Calculated properties

When a (100)-oriented slab of ZrTiO4 (around 10 Å in thickness) is calculated with DFT-HSE06, the ionization energy is 7.4 eV. We ran DFT-HSE06 on a (10-10)-oriented w-BN surface (6.6 Å thick film) and found that its ionization energy is 6.5 eV. We ran PBE+rVV10L on a (1 0 0)-oriented FeNiGeSi surface [P2_1] (4.5 Å thick film) (remark: doubtful) and found that its ionization energy is 4.8 eV. We ran DFT (LDA) on a (0001)-oriented α-Ga2O3 surface [R-3c] (9.0 Å thick film) and found that its ionization energy is 7.2 eV.